DFT results

Task: estimate the PBEsol+DMFT result for HfNbSe2Te2 [P3m1, No. 156].
Answer: largest lasting moment of a d shell in the paramagnet 0.270 μB, largest instantaneous moment of a d shell 1.765 μB and mass enhancement of the quasiparticles 1.170